DFT results

When the gas-phase ion-pair formation e⁻ + MoCl3(OMe) → MoCl3⁻ + OCH3⁺ (rearranged) + e⁻ is calculated with r2SCAN-D4//ωB97X-D3(BJ) (remark: not checked against measurements), the 0 K thermochemical limit for the reaction is 8.45 eV.

When gas-phase Ru(CO)3(PF3)⁺ production via e⁻ + Ru(CO)4(PF3) → Ru(CO)3(PF3)⁺ + CO + 2e⁻ is calculated with B2GP-PLYP-D3(BJ)//ωB97X-D3(BJ) (remark: not checked against measurements), the 0 K thermochemical limit for the reaction is 9.38 eV.

We ran r2SCAN-D4//ωB97X-D3(BJ) on the GaClBr + Br⁺ + 2e⁻ channel in the electron ionization of gas-phase GaClBr2 (remark: not checked against measurements) and found that its 0 K thermochemical limit for the reaction is 15.31 eV.

When the Mn(CO)⁻ + Br dissociation channel of electron attachment to an isolated MnBr(CO) molecule is calculated with B2GP-PLYP-D3(BJ)//ωB97X-D3(BJ) (remark: not checked against measurements; spin-contaminated), the 0 K thermochemical limit for the reaction is 3.13 eV.

When the electron-impact fragmentation of NiO(OH) gas into the cation Ni(OH)⁺ and the atomic anion O⁻ is calculated with ωB97M-V//ωB97X-D3(BJ) (remark: not checked against measurements), the 0 K thermochemical limit for the reaction is 10.57 eV.

When the gas-phase dissociative ionization e⁻ + NEt3 → CH3CHN(CH2CH3)2 + H⁺ + 2 e⁻ (parent molecule: triethylamine) is calculated with ωB97M-V//ωB97X-D3(BJ), the 0 K thermochemical limit for the reaction is 17.23 eV.

We ran PBE0-D3(BJ)//ωB97X-D3(BJ) on the electron-impact fragmentation of OsF5 gas into the cation OsF4⁺ and the atomic anion F⁻ (remark: not checked against measurements; a ground state's spin is unsure) and found that its 0 K thermochemical limit for the reaction is 11.02 eV.

When the gas-phase EI fragmentation HOCO + e⁻ → [CO2]⁺ + H + 2e⁻ (parent molecule: hydroxyformyl radical) is calculated with r2SCAN-D4//ωB97X-D3(BJ) (remark: not checked against measurements), the 0 K thermochemical limit for the reaction is 13.55 eV.

We ran B2GP-PLYP-D3(BJ)//ωB97X-D3(BJ) on the gas-phase dissociative ionization e⁻ + ZnH(NEt2) → Zn(NEt2)⁺ + H + 2 e⁻ (remark: not checked against measurements) and found that its 0 K thermochemical limit for the reaction is 10.53 eV.

When the gas-phase dissociative ionization e⁻ + dmp → (CH3)2NCH2CH2 + CH2⁺ + 2 e⁻ (parent molecule: 3-dimethylaminopropyl radical) is calculated with CCSD(T)//ωB97X-D3(BJ) (remark: not checked against measurements), the 0 K thermochemical limit for the reaction is 14.51 eV.

We ran r2SCAN-D4//ωB97X-D3(BJ) on the gas-phase dissociative electron attachment e⁻ + TiCp(OH)3 → Ti(OH)3⁻ + Cp (remark: not checked against measurements) and found that its 0 K thermochemical limit for the reaction is 2.94 eV.

We ran r2SCAN-D4//ωB97X-D3(BJ) on the InBr2(C2H4) + Br⁺ + 2e⁻ channel in the electron ionization of gas-phase InBr3(C2H4) (remark: not checked against measurements) and found that its 0 K thermochemical limit for the reaction is 15.09 eV.

We ran ωB97M-V//ωB97X-D3(BJ) on the MoH2⁻ + H dissociation channel of electron attachment to an isolated MoH3 molecule (remark: not checked against measurements) and found that its 0 K thermochemical limit for the reaction is 1.44 eV.

We ran r2SCAN-D4//ωB97X-D3(BJ) on the C2H4⁺ + CoCl2 + 2e⁻ fragmentation channel of gas-phase CoCl2(C2H4) under electron impact (remark: not checked against measurements) and found that its 0 K thermochemical limit for the reaction is 10.83 eV.

We ran PBE0-D3(BJ)//ωB97X-D3(BJ) on the gas-phase dissociative electron attachment e⁻ + (CH2SiH3)2 → SiH3CH2CH2⁻ (as loosely held pieces) + SiH3 (parent molecule: 1,4-disilabutane) (remark: not checked against measurements) and found that its 0 K thermochemical limit for the reaction is 2.94 eV.

We ran CCSD(T)//ωB97X-D3(BJ) on the electron-impact fragmentation of CoOBr2 gas into the cation CoBr2⁺ and the atomic anion O⁻ (remark: not checked against measurements; some of this molecule's thresholds have a large triples correction; a ground state's spin is unsure) and found that its 0 K thermochemical limit for the reaction is 10.88 eV.